Computed values

## cubic Al (Fm-3m, No. 225), cleavage along a (111) plane doped with Nb at Al sites, 3.63 Nb atoms/nm² (1 per 4 primitive surface cells), charge-neutral supercell, cleaved between atomic layers 2.30 Å apart
r2SCAN results
remark: not checked against measurements
change in the rigid work of separation per Nb atom (from the pure crystal's): 0.50 eV
peak traction (in rigid separation): 15.4 GPa
relative change in the peak traction (from the pure crystal's): 13.0 %